Computed values

monoclinic W$_{2}$MoS$_{6}$ (Cm, No. 8)
functional: r2SCAN+D3(BJ)
average interlayer spacing: 6.165 Å